Computed values

Calculations on CoFe6Ir (Cmmm) with r2SCAN meta-GGA yield a ⟨q_Bader⟩(Fe) of 0.24 e, a ⟨q_Bader⟩(Co) of -0.15 e and a ⟨q_Bader⟩(Ir) of -1.27 e.
Calculations on BaAt2·2H2O (C2/c) with r²SCAN + SOC yield a SOC-induced valence-band spin splitting of 0.00 meV, a spin-splitting coefficient α_VB of 0.00 eV Å, a spin-orbit-induced spin splitting in the conduction band of 0.00 meV and a conduction band spin splitting parameter α_c of 0.00 eV Å.
Calculations on Cl4LiPt (C2/c) with r²SCAN+rVV10 yield an in-plane electron effective mass of 13 mₑ, a m*_DOS (electrons) of 11 mₑ, a N_C (300 K) of 8.8e+20 cm^-3, a separation between the lowest conduction band and the next one of the same spin of 0.00 eV, a hole effective mass of 11 mₑ and an in-plane hole mass of 7.9 mₑ.
Calculations on I4ScTl (C2/m) with r²SCAN+rVV10 yield a main component V_zz of the EFG tensor at Tl of -8.84 ×10²¹ V/m², a η_Q(Tl) of 0.43, a main component V_zz of the EFG tensor at Sc of -2.72 ×10²¹ V/m², a η_Q(Sc) of 0.15, a magnitude of the Sc quadrupole coupling constant of 14.5 MHz and a highest-frequency Sc NQR line of 3.10 MHz.
Calculations on ordered Nb2Sn0.5Ge0.5B (P-6m2) with r2SCAN meta-GGA yield a closest Nb–B contact distance of 2.27 Å, a closest Nb–Ge contact distance of 2.70 Å and a closest Nb–Sn contact distance of 2.96 Å.
With r²SCAN+U, we obtain for AmFe2O6Sr (Pmn2_1) an O 2p electron count per atom (filled states) of 5.0 and a barycentre of the filled part of the O 2p band referenced to the valence band edge E_v of -2.64 eV.
Calculations on InMg5Rh6 (Immm) with r2SCAN meta-GGA yield an average Bader volume of Mg of 5.2 Å³, an average Bader volume of Rh of 23.2 Å³ and an average Bader volume of In of 15.4 Å³.
Calculations on C2H7FeO8P (P2_1/c) with r²SCAN+U+rVV10 yield an in-plane electron effective mass of 14 mₑ, a m*_DOS (electrons) of 9.1 mₑ, a N_C (300 K) of 6.8e+20 cm^-3, a separation between the lowest conduction band and the next one of the same spin of 0.01 eV, an exchange splitting between the conduction band minima of the two spin channels of 0.05 eV and a valence band DOS mass of 29 mₑ.